Computed values

α-cristobalite SiO2(101) slab terminated by 4.9 single Si–OH groups per nm² of surface, etch step (*NH)(*O)2SiF + CH3F(g) → (*NH)(*O)SiF2 + *OCH3 (CH3F breaking the Si-O back bond; NH in place of one of the site's O neighbours), A_cell = 1.63 nm² by r2SCAN+rVV10 => length of the new Si-F bond in the product 1.60 Å, length of the new O-C bond in the product 1.44 Å
mono-H-terminated Si(100)-(2×1) (one H bonded to each dimer atom), etch step (*Ge)2(*GeH)SiH + F2(g) → (*Ge)2SiHF + *GeHF (F2 breaking the Si-Ge dimer bond; Ge in place of three of the site's Si neighbours), 1.18 nm² slab cell by r2SCAN+rVV10 => length of the new Si-F bond in the product 1.60 Å, length of the new Ge-F bond in the product 1.77 Å